PBEsol ΔSCF on r²SCAN+rVV10 geometries gives a surface Ta atom (bonded to 10 Ta, and to 2 N of the adsorbate; 0.1 Å below the adsorbate-free surface's top heavy atom; one of 2 alike) beside reacted N2O (split into N2 (on Ta) and O (on Ta)) on bare Ta(110) (coverage 0.81 per nm²) (remark: other products may be lower) an E_B(Ta 4f7/2) (E_F = 0, calibrated to one experimental line) of 22.10 eV and a Ta 4f7/2 BE shift from the substrate signal of 0.54 eV.